Simulation summary

## L12 Pd₃Sn [Pm3̄m, #221]
PET-OMAD-S (machine-learned potential) results
bulk elastic modulus: 169 GPa

## Ta₂TiVB₄ [P2/m, #10]
PET-OMat-S (machine-learned potential) results
bulk elastic modulus: 218 GPa